Calculated properties

LaGaO3 (lanthanum gallium oxide) [No. 74], neutral La-site vacancy, 30-atom simulation cell | PBEsol | cell spin magnetic moment 3 Bohr magnetons | largest single-site spin moment (m_max) 0.403 Bohr magnetons
zinc-blende AlAs, Ge incorporated on the As sublattice, 1 of 27 replaced | revPBE (remark: doubtful) | cell spin magnetic moment 0.182 Bohr magnetons | largest single-site spin moment (m_max) 0.030 Bohr magnetons
CdZnSiO4 [No. 24], In incorporated on the Si sublattice, 1 of 4 replaced | PBEsol (remark: doubtful) | cell spin magnetic moment 1 Bohr magnetons
ZnO [P42/mnm], neutral Zn vacancy, 32-atom cell | PBE | cell spin magnetic moment 1.926 Bohr magnetons | largest single-site spin moment (m_max) 0.244 Bohr magnetons